Computed values

Pt(111) (clean surface), C atom (in CO; bonded to O, and to Pt of the surface) of reacted Mo(CO)6 (split into C5MoO5 (on Pt) and CO (on Pt)), areal coverage of 0.94 per square nanometer by PBEsol ΔSCF on r2SCAN+rVV10 geometries (remark: not checked against measurements; other products may be lower) => C 1s core-level shift (work function of the adsorbate-free surface added) with respect to C bound to O and Mo in gaseous molybdenum hexacarbonyl -0.93 eV
hydrogen interstitial (H_i) in a-In-Sn-Zn-O with In:Sn:Zn = 3:1:2, E<sub>F</sub> at the CBM, referenced to ½H<sub>2</sub> by r2SCAN (remark: a learned potential made the glass; not checked against measurements) => formation energy spread (1σ) over sites at charge +1 0.17 eV, std. dev. of ΔE<sub>f</sub> among defect sites (charge state -1, only hydride sites kept at -1) 0.21 eV
amorphous In-Ga-Zn-O (In:Ga:Zn = 2:1:3), O atom (neighbours Ga at 1.87 Å (which has 5 O), Zn at 1.95 Å (4 O), In at 2.03 Å (5 O); 2.87 Å from the defect) at interstitial H (charge -1; as H on metal; nearest metals Zn at 1.5 Å, Zn at 1.8 Å, Zn at 1.9 Å, Zn at 2.9 Å and Zn at 3.4 Å) by LAK on r2SCAN geometries (remark: such values missed their lab check; a learned potential made the glass; usually not the lowest form at this charge; includes a lasting rearrangement of the glass) => oxygen-17 quadrupolar coupling C_Q 3.82 MHz, electric field gradient asymmetry parameter 0.31
anatase (TiO<sub>2</sub>), N at the O position neighboring N at the O position, charge +1, spin 1/2, about Cs symmetry, nucleus: Ti with 4 O at 1.84 to 1.93 Å and 2 N at 1.90 to 2.23 Å, 2.23 Å from the atom with the most spin by PBEsol on HSE06 geometries (remark: hardly checked against measurements for such a metal; this charge is never the stable one; the orbital term is left out, and may be large) => ⁴⁷Ti anisotropic hyperfine coupling b (A∥ = a + 2b) 0.53 MHz
reaction H<sub>2</sub>O* + F* → HF* + OH* on Rh(111) precovered with 11.9 F per nm², in-plane cell area 1.01 nm² by optB88-vdW//rev-vdW-DF2 (remark: the same calculation in rev-vdW-DF2 missed its lab check on clean surfaces' barriers; the barrier may be too low, as DFT didn't follow the whole path) => activation energy relative to the separately adsorbed reactants 0.85 eV
free sheet of graphene, one impact of a neutral 50 eV Ar atom, at normal incidence, lateral offsets 1.10 Å and 1.11 Å from two C atoms at the top, surface at 0 K, at F<sub>max</sub> on the projectile by r2SCAN (remark: not checked against measurements; one trajectory, not a mean) => potential energy referenced to the undisturbed surface and a distant projectile 20.89 eV
α-Al<sub>2</sub>O<sub>3</sub>, C at the Al position neighboring Mg at the Al position, most stable geometry for each charge state by r2SCAN (remark: not checked against measurements) => V<sub>rel</sub> (q = 0) 5.3 Å^3, strain derivative of the formation energy in charge state 0 under tensile biaxial strain in the (001) plane -40 meV/%, dE_f/dε for uniaxial stress ∥ [100] (ε > 0 in tension, q = 0, min. over orientations) -27 meV/%, dE_f/dε for uniaxial stress ∥ [100] (ε > 0 in tension, q = 0, max. over orientations) -7 meV/%
amorphous HfO2 with 6.7 OH per nm², Ta atom (in Cl4Ta; bonded to 4 Cl, and to 2 O of the surface) of the adsorbed product of the step O-H* + TaCl5 → O-TaCl4* + HCl, coverage 0.84 per nm² by r2SCAN ΔSCF on r2SCAN+rVV10 geometries (remark: not checked against measurements; one small patch, and a learned potential made the glass; the product may have lower forms; less sure for a transition metal in a compound) => ΔBE(Ta 4f7/2) vs. gas-phase TaCl<sub>5</sub> (reference Ta bonded to 5 Cl) -2.65 eV, Ta 4f7/2 initial-state shift vs. Ta bound to 5 Cl in TaCl<sub>5</sub>(g) -1.68 eV, Ta 4f7/2 core-level shift minus its initial-state part, relative to Ta bonded to 5 Cl in gas-phase TaCl<sub>5</sub> -0.97 eV
gas-phase dissociative electron attachment e⁻ + Co(vtms)(CO)2(NO) → Co(CO)2(NO)⁻ + SiMe3(vinyl), vtms: vinyltrimethylsilane by PBE0-D3(BJ)//ωB97X-D3(BJ) (remark: not checked against measurements) => thermochemical threshold E<sub>th</sub>(0 K) -0.61 eV
substitutional Rh on the Zr site in amorphous Zr<sub>41</sub>Si<sub>11</sub>N<sub>48</sub>, averaged over the different sites by r2SCAN (remark: not checked against measurements; a learned potential made the glass; some hops don't start from their lowest state; only 2 sites gave a value; sites were chosen for an easy hop of the host's atom) => solute–vacancy binding energy for an adjacent Zr vacancy (positive = attraction) -1.23 eV, excess activation energy of vacancy-mediated hopping over Zr's own (hop barrier difference less vacancy binding) 0.19 eV
interstitial Pt in amorphous HfO<sub>2</sub>, charge state +4, E<sub>F</sub> at midgap, averaged over the lowest-energy site of each cell by r2SCAN+rVV10 on r2SCAN geometries (remark: not checked against measurements; a learned potential made the glass; the glass settled further in some cells) => solution energy relative to bulk Pt 5.68 eV, solution energy relative to a free Pt atom -0.43 eV
diamond cubic Si, Te–vacancy pair, charge 0, spin 1, about C3v symmetry, nucleus: Si with 3 Si at 2.35 to 2.37 Å, with the most spin, mean of 3 alike by DD-PBE0 on HSE06 geometries (remark: the ground state is unsure) => site spin magnetisation (Voronoi-cell integration) 0.342 electrons
wurtzite AlN, Ir at the Al position, charge +1, spin 1/2, about C1 symmetry, nucleus: N with 3 Al at 1.87 to 1.92 Å and 1 Ir at 1.97 Å, 1.97 Å from the atom with the most spin by r2SCAN on HSE06 geometries (remark: the sign means little, as η is near 1) => ¹⁴N nuclear quadrupole coupling constant 1.71 MHz
zircon-type HfSiO<sub>4</sub>, B at the Si position neighboring H in an interstitial position, charge +1, spin 1/2, about C1 symmetry, nucleus: O with 1 Si at 1.63 Å and 2 Hf at 2.09 to 2.33 Å, 2.87 Å from the atom with the most spin by HSE06 (remark: the sign means little, as η is near 1) => ¹⁷O quadrupole coupling constant -2.76 MHz, asymmetry parameter η 0.98
gaseous Fe(CO)3(py), name: tricarbonyl(pyridine)iron by ωB97M-V//ωB97X-D3(BJ) (remark: not checked against measurements; spin-contaminated) => vertical EA 0.58 eV, adiabatic EA 0.90 eV, E(neutral) − E(anion) at the anion's equilibrium geometry 1.08 eV
loss of one Br atom from adsorbed MoO<sub>2</sub>Br<sub>2</sub> to the Mo(321) surface, leaving MoO<sub>2</sub>Br* and Br*, at a CO precoverage of 7.2 per nm², in-plane cell area 1.11 nm² by r2SCAN+rVV10//rev-vdW-DF2 (remark: the same calculation in rev-vdW-DF2 missed its lab check on clean surfaces' barriers; the saddle has no imaginary mode on a rigid slab; the layer rearranges into a higher form than its reference, and a lower one may exist) => apparent activation energy relative to the gas-phase reactant -4.34 eV